## TaNb2Si6 [C222]
r2SCAN results
principal component of the electric field gradient at the tantalum site: 6.94 ×10²¹ V/m²
EFG asymmetry (Ta): 0.73
Ta quadrupolar coupling magnitude: 532 MHz
maximum tantalum nuclear quadrupole resonance (NQR) frequency: 108 MHz
principal component of the electric field gradient at the niobium site: -2.55 ×10²¹ V/m²
EFG asymmetry (Nb): 0.99

## Au6Zn5Al [C2/m]
r2SCAN results
K_0: 135 GPa